Computed values

Q: What does r²SCAN ΔSCF on HSE06 geometries give for a Zr atom (bonded to 6 O at 2.06 to 2.26 Å; 2.4 Å from the defect's centre; 4.7 Å into the amorphous ZrO2 from the interface) at an O vacancy (charge +2; 5.7 Å into the amorphous ZrO2 from the interface) in a stack of amorphous Al₂O₃ capped with amorphous ZrO₂ (remark: atoms' shifts narrowly missed their lab check; one small model of the interface; includes a wider rearrangement of the stack)?
A: The Zr 3d core-electron binding energy shift (ΔCEBE), zeroed at the interior average of the amorphous ZrO₂ film without the defect is 0.45 eV.

Q: What does HSE06 ΔSCF on r²SCAN geometries give for the complex formed by a H interstitial defect and Zr-site Hf (Hᵢ–Hf_{Zr}) in monoclinic zirconium(IV) oxide (space group P2₁/c, no. 14) (charge -1, atom: Zr with 1 H at 2.00 Å and 7 O at 2.07 to 2.36 Å, 2.0 Å from the defect) (remark: such values missed their lab check, which had only other elements)?
A: The EB(Zr 3d) − EB(Zr 3d, perfect crystal) is -0.59 eV.

Task: estimate the PBEsol ΔSCF on r²SCAN geometries result for the complex formed by the O self-interstitial and Ga-site Zr (Oᵢ–Zr_{Ga}) in beta-gallium sesquioxide (space group C2/m, no. 12) (charge +1, on the Ga site with 6 O at 1.94 to 2.07 Å and the O site with 3 Ga at 1.84 to 1.94 Å, atom: Zr with 7 O at 2.04 to 2.21 Å, part of the defect) (remark: such values missed their lab check, which had only other elements).
Answer: Zr 3d core-level binding energy shift relative to substitutional Zr on the Ga site in charge state +1 -0.10 eV

Q: What does r²SCAN ΔSCF give for Y on La's site next to Zr on La's site in hexagonal La2O3 (space group P-3m1) (charge -1, atom: Zr with 5 O at 2.08 to 2.16 Å, part of the defect) (remark: such values missed their lab check, which had only other elements)?
A: The Zr 3d core-level binding energy shift relative to substitutional Zr on the La site in charge state +1 is -1.74 eV, the initial-state contribution to the Zr 3d core-level shift relative to substitutional Zr on the La site in charge state +1 is -0.97 eV and the final-state relaxation contribution to the Zr 3d BE shift (reference: Zr on the La sublattice at charge +1) is -0.77 eV.